DFT results

r2SCAN meta-GGA gives Mg₃AgSn₂ (P4/mmm) a worst-axis ρ0λ of 9.91 ×10⁻¹⁶ Ω m².
r2SCAN meta-GGA predicts that Sr₂NiZnGa₂ (Ibam) has an optical reflectivity R at 450 nm of 49 %, an optical reflectivity R at 550 nm of 54 %, an optical reflectivity R at 633 nm of 59 % and an optical reflectivity R at 650 nm of 59 %.
r2SCAN meta-GGA predicts that TaV₄Al₃ (Pmmm) has a 5d-projected electron count per Ta site in the occupied bands of 4.2, a Ta 5d-band center vs. EF (occupied states) of -2.23 eV, a 3d-projected electron count per V site in the occupied bands of 3.9, a V 3d-band center vs. EF (occupied states) of -1.57 eV, a 3p-projected electron count per Al site in the occupied bands of 2.5 and an Al 3p-band center vs. EF (occupied states) of -3.34 eV.
r2SCAN meta-GGA gives Ba₆PtAgAu (P3̄1c) an avg. Bader charge (Ba) of 0.89 e, an avg. Bader charge (Pt) of -1.98 e, an avg. Bader charge (Ag) of -1.66 e and an avg. Bader charge (Au) of -1.70 e.
r2SCAN meta-GGA predicts that MnNiPtIn (F-43m) has a logarithmic derivative of the magnetic moment with respect to volume of 0.57 and an inverse volume compressibility of 152 GPa.
r2SCAN+rVV10 predicts that LaAgBiSb (P4/nmm) has a theoretical bandgap energy of 0.0 eV.
r2SCAN+rVV10 predicts that C22H12N4 (P-1) has a mh* (10° from b) of 14 m₀ and an effective hole mass along a direction tilted 14° from the normal to the b–c plane of 23 m₀.
r2SCAN meta-GGA gives Ta₆O (C2/m) a theoretical bandgap energy of 0.0 eV.
r2SCAN meta-GGA gives Sm6Co2In (Immm) a g(EF) of 0.70 per eV per atom.
r2SCAN meta-GGA predicts that Rh₃Sn₄ (C2/m) has a density of states at the Fermi level with spin-orbit coupling of 0.46 per eV per atom.
r2SCAN meta-GGA predicts that Co₂NiRh (I4̄m2) has a real dielectric function ε1(633 nm) of -8.4 and an Im(ε) at 633 nm of 29.
r2SCAN meta-GGA gives Ir2Ge3 (R-3c) an orbital-resolved DOS at EF for Ir 5d (eV⁻¹ per Ir atom) of 0.64, an orbital-resolved DOS at EF for Ge 4s (eV⁻¹ per Ge atom) of 0.079 and an orbital-resolved DOS at EF for Ge 4p (eV⁻¹ per Ge atom) of 0.47.
r2SCAN meta-GGA gives CaPd₄Zn₂ (Fmmm) a ratio of absorption cross-section to particle volume for a small sphere suspended in water at wavelengths of 400 to 700 nm of 20 μm²/μm³ and a ratio of absorption cross-section to particle volume for a small sphere suspended in water at wavelengths of 700 to 1350 nm of 5.1 μm²/μm³.
r2SCAN meta-GGA predicts that MgNi3Al2 (P4/mmm) has an orbital-resolved DOS at EF for Ni 3d (eV⁻¹ per Ni atom) of 0.57 and an orbital-resolved DOS at EF for Al 3p (eV⁻¹ per Al atom) of 0.27.
r2SCAN+U gives wolframite-type MnReO₄ a mean Mn Bader volume of 9.5 Å³, a mean Re Bader volume of 9.8 Å³ and a mean O Bader volume of 12.3 Å³.
HSE06 hybrid DFT gives C₁₈H₁₁F (P2₁) a theoretical direct gap Eg^dir of 2.34 eV and a theoretical band-gap energy (incl. SOC) of 2.30 eV.
r2SCAN+U+rVV10 shifted to the HSE06 gap predicts that CsFe₂PuCl₈ (C2) has an absorption threshold for vertical transitions at α = 1 μm⁻¹ of 3.62 eV, a theoretical absorption onset relative to the band gap of 0.65 eV, an absorption threshold for vertical transitions at α = 10 μm⁻¹ of 5.93 eV, a direct absorption coefficient at 589 nm of 0.00 per μm and an ideal solar conversion efficiency of a 0.5 micron thick PV cell without phonon-assisted absorption of 1.1 %.
r2SCAN meta-GGA gives UNi₂Ge₂ (I4/mmm) a mean U Bader volume of 20.7 Å³, a mean Ni Bader volume of 13.3 Å³ and a mean Ge Bader volume of 16.7 Å³.
HSE06 hybrid DFT predicts that HgCdGe₂O₆ (C2/c) has a theoretical bandgap energy of 3.1 eV.
r2SCAN meta-GGA gives Ni4CuZn5 (P4/mmm) a CIELAB lightness L* of 81, a CIE a* of -1, a CIE b* of 16 and a CIE 1976 a,b chroma of 16.
r2SCAN+rVV10 predicts that Cs₂KLaCl₆ (P2₁/c) has a modulus of the potassium nuclear quadrupole coupling e²Qq/h of 0.500 MHz, a maximum potassium nuclear quadrupole resonance (NQR) frequency of 0.263 MHz, a La-site Vzz of 1.07 ×10²¹ V/m², an asymmetry parameter η of the La EFG tensor of 0.34, a modulus of the lanthanum nuclear quadrupole coupling e²Qq/h of 5.35 MHz and a maximum lanthanum nuclear quadrupole resonance (NQR) frequency of 1.13 MHz.
r2SCAN meta-GGA gives TiCuZnSn (Pmmm) a real dielectric function ε1(633 nm) of 7.8 and an Im(ε) at 633 nm of 19.
r2SCAN shifted to the HSE06 gap predicts that ThZrN₂Te (P2₁/m) has a theoretical absorption onset relative to the band gap of 0.82 eV, an absorption threshold for vertical transitions at α = 10 μm⁻¹ of 3.15 eV, a direct absorption coefficient at 589 nm of 0.00 per μm and an ideal solar conversion efficiency of a 0.5 micron thick PV cell without phonon-assisted absorption of 6.5 %.
r2SCAN meta-GGA predicts that CsHg3F9 (P6/mmm) has a mean Cs Bader volume of 41.8 Å³, a mean Hg Bader volume of 16.6 Å³ and a mean F Bader volume of 16.7 Å³.
r2SCAN meta-GGA gives Sc₅As₄S (Immm) an optical reflectivity R at 450 nm of 39 %, an optical reflectivity R at 550 nm of 39 %, an optical reflectivity R at 633 nm of 37 % and an optical reflectivity R at 650 nm of 37 %.
r2SCAN+rVV10 gives BaSi2S5 (Fd-3m) a shear modulus G of 16.4 GPa, a Young's modulus of 42.6 GPa, a Poisson ratio of 0.30, a density ρ of 2.96 g/cc, an inverse volume compressibility of 35.6 GPa and a universal anisotropy index A^U of 0.74.
r2SCAN+rVV10 gives BaScAs (P4/nmm) a 4p-projected electron count per As site in the occupied bands of 4.5 and an As 4p-band center vs. EF (occupied states) of -2.99 eV.
r2SCAN meta-GGA predicts that PdCu₄Ga (P3̄m1) has a V/N of 13 A^3/atom.
r2SCAN meta-GGA gives La4IrGe2 (C2/m) an avg. Bader charge (La) of 1.26 e, an avg. Bader charge (Ir) of -2.05 e and an avg. Bader charge (Ge) of -1.49 e.
r2SCAN+rVV10 predicts that SbAs₂ (C2/m) has a 4p-projected electron count per As site in the occupied bands of 3.2 and an As 4p-band center vs. EF (occupied states) of -3.26 eV.
r2SCAN meta-GGA predicts that TiNbV (P4/nmm) has a 3d-projected electron count per Ti site in the occupied bands of 2.8, a Ti 3d-band center vs. EF (occupied states) of -1.38 eV, a 4d-projected electron count per Nb site in the occupied bands of 4.4, a Nb 4d-band center vs. EF (occupied states) of -1.66 eV, a 3d-projected electron count per V site in the occupied bands of 3.9 and a V 3d-band center vs. EF (occupied states) of -1.40 eV.
r2SCAN+rVV10 gives ZnInGaSe₃S (P1) a mean Zn Bader volume of 14.4 Å³, a mean In Bader volume of 20.1 Å³, a mean Ga Bader volume of 14.0 Å³, a mean Se Bader volume of 31.8 Å³ and a mean S Bader volume of 28.9 Å³.